Calculated properties

K$_2$SiN$_2$ in Ibam, #72; r²SCAN; E(VB) − E(VB−1) 1.26 eV
Ba$_4$Zr$_3$TiO$_{12}$ (barium zirconium titanium oxide) in I4mm, #107; r²SCAN; E(VB) − E(VB−1) 0.01 eV
Ba3Zr2Se7 in I4/mmm; r2SCAN+rVV10; E(VB) − E(VB−1) 0.04 eV
SmHoCl$_3$ (samarium holmium chloride) in C2/m, #12; r2SCAN+rVV10; E(VB) − E(VB−1) 0.16 eV
Li$_2$HgGeSe$_4$ in I$\bar{4}$2m, #121; r2SCAN+rVV10; E(VB) − E(VB−1) 0.00 eV
LiZn$_2$F$_5$ (lithium zinc fluoride) in Cmcm, #63; r²SCAN; E(VB) − E(VB−1) 0.03 eV
W$_2$O$_3$(PO$_4$)$_2$ in Pnma, #62; r²SCAN; E(VB) − E(VB−1) 0.00 eV
CaBiGaO$_5$ (calcium bismuth gallium oxide) in C2/c, #15; r²SCAN; E(VB) − E(VB−1) 0.13 eV
Li$_2$TlAlSe$_4$ (lithium thallium aluminum selenide) in I$\bar{4}$, #82; r2SCAN+rVV10; E(VB) − E(VB−1) 0.00 eV
CsAg$_3$SeS in P3m1, #156; r2SCAN+rVV10; E(VB) − E(VB−1) 0.00 eV
KTlTiF$_6$ (potassium thallium titanium fluoride) in P312, #149; r²SCAN; E(VB) − E(VB−1) 1.29 eV
RbAg2BiCl6 in R3; r2SCAN+rVV10; E(VB) − E(VB−1) 0.00 eV
ordered Hg$_{0.5}$Zn$_{0.5}$S in Pna2$_1$, #33; r²SCAN; E(VB) − E(VB−1) 0.00 eV
Ba$_2$Zr$_6$BBr$_{17}$ in I4/m, #87; r2SCAN+rVV10; E(VB) − E(VB−1) 0.00 eV
CaZnSiO$_4$ in Cmcm, #63; r²SCAN; E(VB) − E(VB−1) 0.21 eV
SrB4Se7 in Pmn21; r²SCAN; E(VB) − E(VB−1) 0.00 eV
Rb$_2$ZrBr$_2$Cl$_4$ in I4/mmm, #139; r2SCAN+rVV10; E(VB) − E(VB−1) 0.00 eV
Sr$_2$ZnSbN in P2$_1$/m, #11; r2SCAN+rVV10; E(VB) − E(VB−1) 0.59 eV
PoCl$_6$F$_2$ in P$\bar{1}$, #2; r2SCAN+rVV10; E(VB) − E(VB−1) 0.26 eV
CsRbSnSe3 in C2/m; r2SCAN+rVV10; E(VB) − E(VB−1) 0.00 eV
C$_{15}$H$_{15}$N$_5$O$_3$Zn in P$\bar{1}$, #2; r2SCAN+rVV10; E(VB) − E(VB−1) 0.00 eV
Rb$_3$Ta$_2$AsS$_{11}$ in Cc, #9; r2SCAN+rVV10; E(VB) − E(VB−1) 0.00 eV
K$_3$Sm$_2$ErS$_6$ (potassium samarium erbium sulfide) in C2/m, #12; r2SCAN+rVV10; E(VB) − E(VB−1) 0.00 eV
ilmenite-type MgSiO$_3$; r²SCAN; E(VB) − E(VB−1) 0.00 eV
Ba3AsN in C2/m; r2SCAN+rVV10; E(VB) − E(VB−1) 0.22 eV
NOCl in P2$_1$/c, #14; r2SCAN+rVV10; E(VB) − E(VB−1) 0.00 eV
Pb$_2$O(SO$_4$) in C2/m, #12; r²SCAN; E(VB) − E(VB−1) 0.03 eV
LiBaYBr$_6$ (lithium barium yttrium bromide) in P$\bar{3}$1c, #163; r2SCAN+rVV10; E(VB) − E(VB−1) 0.00 eV
Na$_3$Ca$_2$AuO$_6$ (sodium calcium gold oxide) in C2/m, #12; r²SCAN; E(VB) − E(VB−1) 0.16 eV
HgInAlSe$_4$ (mercury indium aluminum selenide) in I$\bar{4}$, #82; r2SCAN+rVV10; E(VB) − E(VB−1) 0.00 eV
C9H11CdCl2NO6 in P-1; r2SCAN+rVV10; E(VB) − E(VB−1) 0.00 eV
BaAg$_2$PbF$_8$ (barium silver lead fluoride) in I$\bar{4}$, #82; r²SCAN; E(VB) − E(VB−1) 0.05 eV